A Ge-on-Sn substitution in tetragonal stannous oxide (site fraction 1/16) was studied in OFR2 (remark: doubtful: it includes the strain energy of another functional's geometry), where its substitution energy equals 0.57 eV.
Within TM, tetragonal Bi2La2Mg2O [I4/mmm, #139] is found to have a density of electronic states g(E) within roughly 0.4 eV on either side of the Fermi level of 0.456 states/eV per atom.
Within HSE06, a (010)-oriented surface of orthorhombic scandium sesquitelluride [Immm, #71] (11.5 Å thin film) is found to have a calculated lowest direct bandgap of 1.291 eV.
Within r2SCAN+D3(BJ), an isolated sheet of monoclinic ordered Hf0.5Zr0.5S1.5Se0.5 [C2/m, #12] (3 monolayers) is found to have an ionisation energy of 6.37 eV.
A neutral Zr-on-Sc antisite (6-fold site) in Sc2Zr3Zn2 [R3m] (28-atom cell) was studied in HISS, where its density of electronic states g(E) within roughly 0.4 eV on either side of the Fermi level equals 0.484 states/eV per atom.
A Li-on-W substitution in hexagonal Al5W [P6_322, #182] (site fraction 1/8) was studied in PET-OMat-S (machine-learned potential), where its substitution energy equals 1.51 eV.
Within PBEsol, a neutral Pt antisite on the Rh site in orthorhombic PtRhMo2 [Pmm2, #25] (32 atoms per supercell, pure elements as reference) is found to have a formation enthalpy of -0.33 eV.
orthorhombic Co5Nb [Cmmm, #65] was studied in SCAN+rVV10, where its total magnetic moment per atom equals 1.09 Bohr magnetons per atom.